compound & case & functional & remark & result \\
\hline
Mg at the Mo/TaN coincidence phase boundary, (110) plane of Mo against the N-terminated (0001) plane of WC-type TaN & solute coverage 1 atom per 1.05 nm², 15:14 coincidence cell, 0.4° rotation, TaN strained 1.4% and -0.7% & RPBE & the same calculation in r2SCAN missed its lab check; an idealized interface, with no sites tried inside the TaN; the fracture surfaces are metastable & Rice-Wang embrittlement energy per solute atom, signed negative for embrittlers and positive for cohesion enhancers, solute ending up on the TaN fracture surface -1.61 eV \\
amorphous In-Zn oxide (In:Zn = 1:1) & O atom (bonded to 2 In and 2 Zn; 2.69 Å from the defect) at an O vacancy (charge 0; the missing O was bonded to 2 In and 2 Zn; nearest metals In at 1.4 Å, Zn at 1.7 Å, In at 2.6 Å, Zn at 2.7 Å and Zn at 3.0 Å) & LAK on r2SCAN geometries & such values missed their lab check; a learned potential made the glass; it may ionize in a larger cell; the sign means little, as η is near 1 & nuclear quadrupole coupling constant C_Q of ¹⁷O 2.77 MHz \\
reaction NiCpN* → NiN* + (Cp)* on Al-terminated Ni2Al3(10-11) & - & optB88-vdW//rev-vdW-DF2 & the same calculation in rev-vdW-DF2 missed its lab check; the surface itself rearranges; only an estimate, as no saddle converged; further bonds break past the saddle & activation barrier relative to the adsorbed reactant 0.94 eV \\
the reaction Ru(chd)(CO)* → Ru(chd)* + CO* on Al/Ru-terminated RuAl(110) & chd: 1,3-cyclohexadiene & harmonic transition-state theory on rev-vdW-DF2 & this method missed its lab check on barriers & log10 of the forward rate coefficient in s⁻¹ at 200 °C 9.5; log10 of the forward rate coefficient in s⁻¹ at 300 °C 10.3; log10 of the forward rate coefficient in s⁻¹ at 400 °C 10.8; log10 of the backward rate constant in site⁻¹ s⁻¹ at 300 °C and unit coverages 8.1 \\